formula; system; functional; shortest Sb-Sb distance within the cluster [Å]; shortest distance to a surface Ir atom [Å]; net Bader charge on the cluster [e]; net Hirshfeld spin moment on the cluster [μB]; adhesion energy against the free cluster frozen in this shape (positive if bound) [eV]
a 6-atom Sb cluster on Ir(111); lowest heaped or upright form; r2SCAN+rVV10; 3.00; 2.58; 2.33; 0.0; 14.99